Calculated properties

Crystal, Case, Functional, Remark, Result
gas-phase ion-pair formation e⁻ + MgCl(NHtBu) → MgCl⁻ + NHtBu⁺ (rearranged) + e⁻, -, ωB97M-V//ωB97X-D3(BJ), not checked against measurements, thermochemical threshold energy at 0 K 6.64 eV
wurtzite InN, zinc interstitial defect, HSE06 + a hydrogenic model with r2SCAN's band mass, an unsure finite-size correction; a lower state may be missing; this method missed its lab check, transition level above valence band (+2/+1) 0.66 eV; transition level below conduction band (+2/+1) 0.02 eV; transition level above valence band (+1/0) 0.68 eV; transition level below conduction band (+1/0) 0.00 eV